crystal, space group, functional, result
CaYPdCu, Amm2, r2SCAN, "Drude plasma frequency 4.19 eV; rms Fermi velocity ⟨v_F²⟩^(1/2) 4.90 ×10⁵ m/s; resistivity–mean free path product (ρλ) 15.0 ×10⁻¹⁶ Ω m²; minimum unscreened plasma frequency 3.39 eV; ωp,max 4.79 eV; ρλ product along the best axis 12.4 ×10⁻¹⁶ Ω m²"
Sr2Zn3Ge, Fmmm, r2SCAN, ρλ product along the least favorable axis 72.2 ×10⁻¹⁶ Ω m²
Sr2MgNi3Sn4, P-4m2, r2SCAN, formation energy from the elements -0.39 eV atom⁻¹
Ba2Au2Al6Si3, I4mm, r2SCAN, Fermi-level DOS projected onto Ba 5d orbitals (per eV per Ba atom) 0.40; Fermi-level DOS projected onto Au 5d orbitals (per eV per Au atom) 0.062; Fermi-level DOS projected onto Al 3p orbitals (per eV per Al atom) 0.23; Fermi-level DOS projected onto Si 3p orbitals (per eV per Si atom) 0.23
Zr2NiPdAg2In2, P-4m2, r2SCAN, ρλ product along the least favorable axis 20.7 ×10⁻¹⁶ Ω m²
C16H16N2O10Zn, P1, r²SCAN+rVV10, mean N Bader volume 10.6 Å^3; mean H Bader volume 4.4 Å^3; mean Zn Bader volume 10.8 Å^3; mean C Bader volume 8.4 Å^3; mean O Bader volume 17.1 Å^3
BaLaInO4, Pca21, r2SCAN, second-order elastic constant C44 48.2 GPa; second-order elastic constant C55 51.9 GPa; second-order elastic constant C66 50.5 GPa
SrTaO2N, Ima2, r²SCAN shifted to the HSE06 gap, "calculated onset energy in excess of the band gap Eg 0.01 eV; direct absorption onset at α = 10 μm⁻¹ 2.97 eV; ideal solar cell efficiency η (thickness L = 0.5 μm, direct absorption) 25.7 %"
K3CeU3S8, R-3m, r²SCAN+rVV10, "Drude plasma frequency 0.82 eV; rms Fermi velocity ⟨v_F²⟩^(1/2) 1.60 ×10⁵ m/s; resistivity–mean free path product (ρλ) 120 ×10⁻¹⁶ Ω m²; minimum unscreened plasma frequency 0.05 eV; ωp,max 1.01 eV; ρλ product along the best axis 80.4 ×10⁻¹⁶ Ω m²"
BaAg2MgF6, P2_1/c, r2SCAN, electric field gradient Vzz at Ag -5.87 ×10²¹ V/m²; (Vxx − Vyy)/Vzz at the Ag site 0.41; electric field gradient Vzz at Ba -14.6 ×10²¹ V/m²; (Vxx − Vyy)/Vzz at the Ba site 0.55; magnitude of the Ba quadrupole coupling constant 83.4 MHz; maximum barium nuclear quadrupole resonance (NQR) frequency 43.8 MHz
Sr2CoScO6, C2/m, HSE06, largest sphere-integrated Co moment magnitude 1.78 μ_B
NaBrCl3, P1, r²SCAN+rVV10, energy above the ground-state hull 71 meV atom⁻¹; cohesive energy Ec 2.19 eV atom⁻¹; ρ 2.53 g/cm³